First-principles data

Q: What does HSE06 give for Sn at the Hf position adjacent to Si at the Hf position in monoclinic hafnium dioxide [P21/c, #14] (charge -1, spin 1/2, about C1 symmetry, nucleus: Hf with 7 O at 2.05 to 2.26 Å, 4.02 Å from the atom with the most spin) (remark: this charge is never the stable one; the isotropic part lacks core polarization)?
A: The isotropic hyperfine coupling constant of ¹⁷⁷Hf is 10.2 MHz and the ¹⁷⁷Hf dipolar HFC A_dip (A∥ = A_iso + 2A_dip) is 1.19 MHz.